DFT results

an O vacancy with added 2 F near the interface of amorphous Al2O3 on bixbyite In2O3(001) (1.9 Å into the amorphous Al2O3 from interface 1) was studied in r2SCAN (remark: one site in one model; shallow levels aren't counted), where its charge state stable throughout the bixbyite In$_2$O$_3$ bandgap equals 0.00 e.